atomic hydrogen incorporated interstitially just below the Al-terminated (110) facet of Al3Ta, 1.4 H atoms/nm², lowest-energy site 2.15–5 Å below the surface by r2SCAN+rVV10 on rescaled rev-vdW-DF2 geometries (remark: the same calculation in rev-vdW-DF2 missed its lab check on pure metals) -> E_abs(H) vs. ½ H2(g) (exothermic if < 0) 0.48 eV, energy relative to the H adatom 0.47 eV
P absorbed interstitially just under the Si-terminated (112) surface of WSi2 (tetragonal), 1.2 P/nm², most stable site at depth ≤ 2.15 Å by rev-vdW-DF2 (remark: this method missed its lab check on pure metals; a host atom moved far off its site; metastable, as a structure with a displaced host atom lies over 1 eV lower) -> incorporation energy of P with μ_P = E(PH3) − 3/2 E(H2) (gas-phase molecules, negative when exothermic) 3.32 eV, energy relative to the P adatom 4.41 eV
atomic chlorine incorporated interstitially just below the Si-terminated (10-12) facet of TaSi2, 1.0 Cl atoms/nm², lowest-energy site 2.15–4.3 Å below the surface by r2SCAN+rVV10 on rescaled rev-vdW-DF2 geometries (remark: the same calculation in rev-vdW-DF2 missed its lab check on pure metals; metastable, as a structure with a displaced host atom lies over 1 eV lower) -> absorption energy of chlorine with respect to gaseous HCl minus half a molecule of H2 (negative values are exothermic) 7.28 eV
interstitial O atom in the subsurface layers of the Al/Ru-terminated RuAl(110) slab, 1.3 O/nm², most stable site at depth ≤ 2.15 Å by r2SCAN+rVV10 on rescaled rev-vdW-DF2 geometries (remark: the same calculation in rev-vdW-DF2 missed its lab check on pure metals; the slab may have a lower magnetic state) -> energy change on absorbing O from H2O(g) and releasing H2(g) (negative if energetically favourable) 1.33 eV, energy relative to the O adatom 2.19 eV